Simulation summary

Formula  Symmetry  Functional  Static index of refraction (electronic only)  High-frequency dielectric constant ε<sub>∞</sub>  RI at 589 nm  Optical birefringence (λ → ∞)  Refractive-index anisotropy at 589 nm  Abbe number
K4MnMo4O15  P-3  r2SCAN+U shifted to the HSE06 gap  1.91  3.65  1.96  0.042  0.054  26